Within DFT (r2SCAN), rhombohedral AgIrS$_2$ (R$\bar{3}$m, no. 166) is found to have a bulk elastic modulus of 109 GPa.
Within DFT (r2SCAN), tetragonal AsCaGaIr$_2$ (P4/nmm, no. 129) is found to have a formation energy from the elements of -0.71 eV atom⁻¹.
orthorhombic LaSi$_3$Sr (Cmcm, no. 63) was studied in DFT (r2SCAN), where its lightness in the CIE L*a*b* color space equals 69, its color coordinate a* equals 4, its b* coordinate in CIELAB colour space equals 2 and its C* value in CIELAB color space equals 4.
triclinic In$_2$(C$_2$O$_4$)(SeO$_3$)$_2$·4H$_2$O (P$\bar{1}$, no. 2) was studied in r2SCAN+rVV10, where its In 5s PDOS per atom integrated over occupied states equals 0.6, its barycentre of the filled part of the In 5s band referenced to the valence band edge E$_v$ equals -5.75 eV, its In 5p PDOS per atom integrated over occupied states equals 0.8, its barycentre of the filled part of the In 5p band referenced to the valence band edge E$_v$ equals -4.38 eV, its H 1s PDOS per atom integrated over occupied states equals 0.4 and its barycentre of the filled part of the H 1s band referenced to the valence band edge E$_v$ equals -7.07 eV.
Within r2SCAN+rVV10, hexagonal GaSb$_2$Y$_6$ (P$\bar{6}$2m, no. 189) is found to have an average atomic basin volume of yttrium from Bader analysis of 20.8 Å3, an average atomic basin volume of gallium from Bader analysis of 37.6 Å3 and an average atomic basin volume of antimony from Bader analysis of 43.3 Å3.
Within DFT (r2SCAN), monoclinic CuSn$_4$Sr (P2$_1$/m, no. 11) is found to have a plasma energy ħω_p of 4.77 eV, a root-mean-square Fermi velocity of 7.33 ×10⁵ m/s, a product of resistivity and mean free path of 17.1 ×10⁻¹⁶ Ω m², a smallest intraband plasma frequency of 2.90 eV, an ω$_p$,max of 5.55 eV and a product of resistivity and electron mean free path along the most favourable axis of 13.3 ×10⁻¹⁶ Ω m².
Within hybrid DFT (HSE06), BiCo4O8 (C2/m) is found to have a computed E$_g$ (direct) of 2.00 eV.
cubic Pa$_7$Te (Fm$\bar{3}$m, no. 225) was studied in DFT (r2SCAN), where its bare Drude plasma energy equals 5.18 eV, its lowest plasmon frequency equals 13.85 eV, its LSPR quality factor −ε′/ε″ (λ = 633 nm) equals 0.44, its total solar absorptance of an opaque surface equals 26 %, its visible light transmittance of a 10 nm film equals 11 % and its ⟨ε$_2$^inter⟩ (800–2500 nm) equals 68.